Calculated properties

Compound  Symmetry  Case  Theory  RMS displacement of Ge along one axis at 298 K (r2SCAN) [angstrom]
Tb11CdAuGe8Si3O42  P-3m1  element: Ge  r²SCAN, harmonic  0.051
CuGeAsSe  R3m  -  r²SCAN, harmonic  0.092
V3Os5CuGe  R3m  element: Ge  r²SCAN, harmonic  0.061
Tb3Ge2ReO12  C2/c  element: Ge  r²SCAN, harmonic  0.061